1. MgAgAu4Zn2 [R-3m]: r2SCAN main component Vzz of the EFG tensor at Ag -0.07 ×10²¹ V/m²
2. Au3SbTe [R3m]: r2SCAN+rVV10 main component Vzz of the EFG tensor at Au -41.3 ×10²¹ V/m², electric field gradient asymmetry η at the gold nucleus 0.00, abs(CQ) for Au 547 MHz, highest nuclear quadrupole resonance frequency of gold 273 MHz
3. CeHg2I8 [C2/m]: r2SCAN+rVV10 main component Vzz of the EFG tensor at Hg -20.4 ×10²¹ V/m², electric field gradient asymmetry η at the mercury nucleus 0.06, abs(CQ) for Hg 191 MHz, highest nuclear quadrupole resonance frequency of mercury 95.4 MHz
4. FePd2Pt2 [I4/mmm]: r2SCAN main component Vzz of the EFG tensor at Pt 5.70 ×10²¹ V/m², electric field gradient asymmetry η at the platinum nucleus 0.00